Calculated properties

hexagonal GaN, In_Ga–V_Ga pair, charge -2, spin 1/2, about Cs symmetry, nucleus: Ga with 4 N at 1.93 to 1.96 Å, 3.02 Å from the atom with the most spin by HSE06 hybrid DFT (remark: the isotropic part lacks core polarization) => gallium-69 hyperfine parameter along the principal axis of weakest coupling -7.65 MHz, ⁶⁹Ga principal hyperfine coupling constant (second largest in magnitude) -8.29 MHz, gallium-69 hyperfine parameter along the principal axis of strongest coupling -8.59 MHz
zincblende GaAs, Be_Ga–V_As pair, charge +1, spin 1/2, about Cs symmetry, nucleus: Ga with 3 As at 2.45 to 2.46 Å, with the most spin by HSE06 hybrid DFT (remark: this charge is never the stable one; the isotropic part lacks core polarization) => gallium-69 hyperfine parameter along the principal axis of weakest coupling 825 MHz, ⁶⁹Ga principal hyperfine coupling constant (second largest in magnitude) 826 MHz, gallium-69 hyperfine parameter along the principal axis of strongest coupling 1043 MHz